Calculated properties

Within DFT (PBE), C14 HfFe2 [P63/mmc] (+2.25% [0001] uniaxial strain) (remark: doubtful) is found to have a D(E) averaged from about 0.4 eV below to about 0.4 eV above EF of 0.871 states/eV per atom. tetragonal Mo9PtCoCu [P4mm] was studied in DFT-LDA, where its D(E) averaged from about 0.4 eV below to about 0.4 eV above EF equals 0.857 states/eV per atom, its spin polarisation near the Fermi level equals -1.16 % and its largest on-site spin moment equals 0.159 Bohr magnetons. monoclinic ZrTi6N7 [C2/m] (+0.75% (001) biaxial strain) was studied in DFT (PBE), where its D(E) averaged from about 0.4 eV below to about 0.4 eV above EF equals 0.411 states/eV per atom. ZrNb3C2N2 [P-3m1] (P-3m1 order with 25% unlike pairs) was studied in DFT (PBEsol), where its D(E) averaged from about 0.4 eV below to about 0.4 eV above EF equals 0.355 states/eV per atom and its total-energy difference E − E(ordered P3m1) equals -0.549 meV per atom. Within DFT (PBEsol), CoNi3Si8 [C2/m] (+0.5% uniaxial strain along [010]) is found to have a D(E) averaged from about 0.4 eV below to about 0.4 eV above EF of 0.200 states/eV per atom, an E_strained − E_unstrained of 0.175 meV per atom and a uniaxial normal stress (compression negative) of 0.956 GPa. tetragonal MnFeNi6 [P4/mmm] ((110) biaxial strain, ε∥ = -2.25%, ε⊥ = 0) was studied in DFT (PBEsol), where its D(E) averaged from about 0.4 eV below to about 0.4 eV above EF equals 0.906 states/eV per atom, its spin polarisation near the Fermi level equals -14.29 %, its largest on-site spin moment equals 3.031 Bohr magnetons, its E_strained − E_unstrained equals 18.71 meV per atom and its average in-plane stress (σxx + σyy)/2 (tensile > 0) equals -12.80 GPa. Within DFT-LDA, cubic Co3InN [Pm-3m] (spin polarisation off) is found to have a D(E) averaged from about 0.4 eV below to about 0.4 eV above EF of 1.177 states/eV per atom. Within DFT (PBEsol), cubic manganese disulfide [Fd-3m] (remark: doubtful: the average over energy may be far from the value at the Fermi level itself, and can even change the other way) is found to have a D(E) averaged from about 0.4 eV below to about 0.4 eV above EF of 0.407 states/eV per atom.